First-principles data

Q: What does r2SCAN give for CaZnSnN2 [Pnma]?
A: The volume is 15.0 Å³ per atom.

Q: What does r2SCAN give for Ca3Co5AlSi6 [Imm2]?
A: The formation energy is -0.46 eV per atom.

Task: estimate the r2SCAN+U result for Bi3FeO6 [Cmc21].
Answer: calculated band gap 2.28 eV

Task: estimate the HSE06 result for CuFeRh4O8 [F-43m].
Answer: volume 11.0 Å³ per atom

Q: What does HSE06 give for PbBiOF3 [P4/nmm]?
A: The calculated band gap is 4.28 eV.

Task: estimate the r2SCAN result for LaNbSn2 [Amm2].
Answer: volume 27.1 Å³ per atom

Q: What does r2SCAN give for CaAgSi [Imm2]?
A: The density is 4.75 g/cm³, the cohesive energy is 3.65 eV/atom and the states at Fermi level is 0.258 per eV per atom.

Q: What does r2SCAN give for Na2TcPb [P4/nmm]?
A: The largest atomic moment is 0.72 μB, the magnetisation is 0.00 T, the size of the spin polarisation at Fermi level is 0.00 % and the lead of parallel spins over the best other order is -4 meV per magnetic atom.